Calculated properties

K3NpCl7 (Cm) by r2SCAN+U → average net Bader charge per K atom 0.88 e, average net Bader charge per Np atom 2.40 e, average net Bader charge per Cl atom -0.72 e
ilmenite AgSbO3 by r2SCAN → Ag 4d electron count per atom (filled states) 9.9, silver 4d band centre (filled states only, valence band top at zero) -1.34 eV, Sb 5s electron count per atom (filled states) 0.7, antimony 5s band centre (filled states only, valence band top at zero) -8.90 eV, Sb 5p electron count per atom (filled states) 1.1, antimony 5p band centre (filled states only, valence band top at zero) -5.51 eV
Ba2Lu2O5 (P4/mmm) by GW (G₀W₀@r2SCAN) → theoretical VBM–CBM gap 3.8 eV
MnAuZn (I4mm) by r2SCAN → magnetization M 1.5 μB per atom
CaYIrGa (Amm2) by r2SCAN → real part of the dielectric constant at a wavelength of 633 nm -4.9, imaginary relative permittivity (2nk) at 633 nm 18
Sc6SnP2S3 (C2/m) by r2SCAN → K0 90 GPa
Ca2ZrRh3 (Cmmm) by r2SCAN → electric field gradient Vzz at Zr 1.30 ×10²¹ V/m², quadrupole asymmetry parameter for zirconium 0.11, modulus of the zirconium nuclear quadrupole coupling e²Qq/h 5.52 MHz, highest-frequency Zr NQR line 1.65 MHz
Mg4TaNb3N8 (R-3m) by r2SCAN → real part of the dielectric constant at a wavelength of 633 nm 2.2, imaginary relative permittivity (2nk) at 633 nm 0.77